First-principles data

We ran r2SCAN+rVV10 on tetragonal RbKLi2Te2 (No. 99) and found that its nearest neighbours (Li–Te) is 2.86 Å, its nearest neighbours (K–Li) is 3.54 Å and its nearest neighbours (Rb–Li) is 3.60 Å.
When monoclinic HfZrTiNi2Pd2As4 (No. 6) is calculated with r2SCAN meta-GGA, the electrons per atom (filled shells, Ni 3d) is 8.9, the band centre from the Fermi level (filled shells, Ni 3d) is -2.16 eV, the electrons per atom (filled shells, Pd 4d) is 9.2, the band centre from the Fermi level (filled shells, Pd 4d) is -3.81 eV, the electrons per atom (filled shells, As 4s) is 1.5 and the band centre from the Fermi level (filled shells, As 4s) is -12.26 eV.
We ran HSE06 hybrid DFT on triclinic RbMnCl3·2H2O (No. 2) and found that its calculated band gap is 5.28 eV.
We ran r2SCAN meta-GGA on tetragonal Pd5ZnSb (No. 123) and found that its mean interband ε2 from 800 to 2500 nm is 31.